Calculated properties

1. bixbyite Y2O3, Ru_i migration, path: the lowest for long-range travel, charge +1: DFT-HSE06 (remark: a change of spin could lower the barrier; the supercell may bias an open shell's anisotropy; not checked against measurements) slope of the migration barrier with tensile biaxial strain in the (001) plane (minimum over orientations) -77 meV/%, slope of the migration barrier with tensile biaxial strain in the (001) plane (maximum over orientations) 10 meV/%, slope of the migration barrier with tensile strain under uniaxial stress along [110] (minimum over orientations) -77 meV/%, slope of the migration barrier with tensile strain under uniaxial stress along [110] (maximum over orientations) 78 meV/%
2. hafnon (HfSiO4), Ta_i migration, path: the lowest for long-range travel along one line, charge +2: DFT-HSE06 (remark: a rival form or path lies close; the supercell may bias an open shell's anisotropy; not checked against measurements) slope of the migration barrier with tensile biaxial strain in the (001) plane -135 meV/%, slope of the migration barrier with tensile strain under uniaxial stress along [100] (minimum over orientations) -65 meV/%, slope of the migration barrier with tensile strain under uniaxial stress along [100] (maximum over orientations) -64 meV/%